Task: estimate the PBEsol result for Ir₃Sn₄ (No. 12) (-2.4% axial strain in the [100] direction).
Answer: d_max from Sn to its first coordination shell 2.982 Å and mean strain normal to the load axis 0.768 %

Task: estimate the r2SCAN result for eta-AuSn₄ (No. 68) (+1% isotropic strain within the (001) plane).
Answer: d_max from Sn to its first coordination shell 3.085 Å and ε⊥ (normal to the (001) plane) -0.932 %

Q: What does r2SCAN give for NbSn2 (Fddd)?
A: The d_max from Sn to its first coordination shell is 3.658 Å.

Q: What does r²SCAN+D3(BJ) give for SnO (No. 31)?
A: The d_max from Sn to its first coordination shell is 2.131 Å.

Task: estimate the r2SCAN result for PdSn4 (Ccce) (+3% biaxial strain in the (001) plane).
Answer: d_max from Sn to its first coordination shell 2.844 Å and ε⊥ (normal to the (001) plane) -3.463 %

Task: estimate the r2SCAN result for orthorhombic PdSn (+1.5% axial strain in the [100] direction).
Answer: d_max from Sn to its first coordination shell 2.821 Å and mean strain normal to the load axis -0.656 %

Task: estimate the HSE06 result for Pb4SnSe2Te3 (Imm2) (+3% biaxial strain in the (010) plane).
Answer: d_max from Sn to its first coordination shell 3.299 Å and ε⊥ (normal to the (010) plane) -0.438 %

Task: estimate the r2SCAN result for Cd₂Pb₃Sn₃S₈ (No. 25) (+1% axial strain in the [100] direction).
Answer: d_max from Sn to its first coordination shell 3.185 Å and mean strain normal to the load axis -0.311 %

Task: estimate the r2SCAN result for Sn₂Si₄C₃Ge₃ (No. 25) (-1% isotropic strain within the (010) plane).
Answer: d_max from Sn to its first coordination shell 2.238 Å and ε⊥ (normal to the (010) plane) 0.591 %

Task: estimate the r2SCAN result for Sn3PbO8 (Pm) (-2% biaxial strain in the (001) plane).
Answer: d_max from Sn to its first coordination shell 2.719 Å and ε⊥ (normal to the (001) plane) 5.126 %

Task: estimate the r²SCAN+D3(BJ) result for ZrSnSSe₃ (No. 8) (+0.8% isotropic strain within the (100) plane).
Answer: d_max from Sn to its first coordination shell 2.780 Å and ε⊥ (normal to the (100) plane) -0.728 %

Task: estimate the r2SCAN result for V₂MoSn (No. 40).
Answer: d_max from Sn to its first coordination shell 2.844 Å

Q: What does HSE06+D3 give for SnS₂ (No. 14) (-1% isotropic strain within the (100) plane)?
A: The d_max from Sn to its first coordination shell is 2.414 Å and the ε⊥ (normal to the (100) plane) is 0.438 %.

Q: What does r²SCAN+rVV10 give for Ge₂Sn₂TeSSe₂ (No. 8) (under 2 GPa pressure)?
A: The d_max from Sn to its first coordination shell is 3.452 Å and the relative volume change is -6.698 %.

Task: estimate the r2SCAN result for SiSn (No. 8) (-1% isotropic strain within the (001) plane).
Answer: d_max from Sn to its first coordination shell 2.817 Å and ε⊥ (normal to the (001) plane) 0.620 %

Q: What does r2SCAN give for AgSn₂Se₃ (No. 71) (+2% isotropic strain within the (001) plane)?
A: The d_max from Sn to its first coordination shell is 2.936 Å and the ε⊥ (normal to the (001) plane) is -2.013 %.